DFT-PBEsol run on Al substituting for Ru at the Σ7 (321)[-111] symmetric tilt grain boundary in CsCl-type RuAl, one antisite atom per 1.00 nm² (remark: not checked against measurements) finished: segregation energy from a substitutional site in bulk RuAl (negative if bound) (most stable site) = -0.65 eV